DFT results

bare TiN(100) against amorphous SiO2 terminated by 4.1 OH per nm², initial uptake of bis(cyclopentadienyl)dihydridomolybdenum after the inhibitor acetylacetone (enol) (100 Pa; a full layer wherever it stays), under 10 Pa of precursor / transition-state theory on rev-vdW-DF2//r²SCAN+rVV10 (no better than guessing on published processes) (remark: this method missed its lab check on sticking probabilities; first steps on ideal surfaces, not a film's selectivity; one patch of a glass that a learned potential made; the limits are for a further step that takes 1 s or no time; the slab has a lower form; this approach missed its lab check on selectivity; uptake on SiO2 may be too high; uptake on TiN(100) may be too low) / lower bound on log₁₀(r_TiN(100)/r_SiO2) at 150 °C: -58.9 / lower bound on log₁₀(r_TiN(100)/r_SiO2) at 250 °C: -47.7 / upper limit of log10 of the uptake rate on TiN(100) over that on SiO2 at 150 °C: -55.9 / upper limit of log10 of the uptake rate on TiN(100) over that on SiO2 at 250 °C: -45.3